DFT results

| Crystal | Method | Remark | ΔE_diss(0 K) [eV] |
|---|---|---|---|
| bond breaking in a free IrI molecule to give neutral Ir and I atoms | PBE0-D3(BJ)//ωB97X-D3(BJ) | not checked against measurements; includes a large, rough spin-orbit shift | 2.60 |